Computed values

half-Heusler TiNiSi / LAK / energy of formation: -0.7 eV/atom
ZnTlInO4 (R3m, no. 160) / PBE / energy of formation: -1.1 eV/atom
Sr2HfTiO6 (Amm2, no. 38) / LDA / energy of formation: -3.7 eV/atom
BaSrZr2O6 (Amm2, no. 38) / r²SCAN (remark: doubtful: it includes the strain energy of another functional's geometry) / energy of formation: -3.6 eV/atom
BaCaV2O6 (P4/mmm, no. 123), spins ferromagnetic / PBE / energy of formation: -2.7 eV/atom
Nb2WTiO8 (Pmmm, no. 47) / PBEsol / energy of formation: -2.6 eV/atom
Cd4SiS6 (Cc, no. 9) / AM05 / energy of formation: -0.6 eV/atom
HfZrTaNb2N5 (Imm2, no. 44) / PW91 (remark: doubtful: it includes the strain energy of another functional's geometry) / energy of formation: -1.3 eV/atom
MoReTe4 (C2/m, no. 12) / rev-vdW-DF2 (remark: doubtful) / energy of formation: 0.0 eV/atom
Ru5Ni (P-3m1, no. 164) / SevenNet-l3i5 (machine-learned potential) / energy of formation: 0.1 eV/atom
PtPdSi (F-43m, no. 216) / LAK (remark: doubtful: it includes the strain energy of another functional's geometry) / energy of formation: -0.7 eV/atom
Nb2CoCu (Pm, no. 6) / PET-OMat-S (machine-learned potential) / energy of formation: 0.0 eV/atom
W2MoO9 (Cmmm, no. 65) / LDA (remark: doubtful: it includes the strain energy of another functional's geometry) / energy of formation: -2.4 eV/atom
niobium(V) oxide (Nb2O5) (I4/mmm, no. 139) / r²SCAN / energy of formation: -2.7 eV/atom; vs experimental value: Nb2O5 (phase not stated): formation enthalpy = -1899.5 kJ/mol, or -2.8125 eV/atom (powder, 298.15 K)
LaYLu2O6 (P4/mmm, no. 123) / r²SCAN / energy of formation: -3.2 eV/atom
AgCd2GaO4 (P2/m, no. 10) / PBEsol / energy of formation: -1.0 eV/atom
Ti3Mn3InSb (Amm2) / PET-OMat-S (machine-learned potential) / energy of formation: -0.1 eV/atom
TaCu (R-3m, no. 166) / PBE / energy of formation: 0.3 eV/atom
Th2Sn (I4/mcm, no. 140) / PET-MAD-S 1.6 (machine-learned potential) / energy of formation: -0.5 eV/atom
K2MgO2 (Immm, no. 71) / PBEsol / energy of formation: -1.6 eV/atom
WMoSe4 (P-6m2, no. 187) / LDA (remark: doubtful: it includes the strain energy of another functional's geometry) / energy of formation: -0.7 eV/atom
NbWS4 (P-6m2, no. 187) / vdW-DF-cx (remark: doubtful: it includes the strain energy of another functional's geometry) / energy of formation: -1.2 eV/atom
ErCoAgB2 (I-4m2, no. 119) / PET-OMat-S (machine-learned potential) / energy of formation: -0.1 eV/atom
Mg2SnGeO6 (R3, no. 146) / r²SCAN / energy of formation: -2.3 eV/atom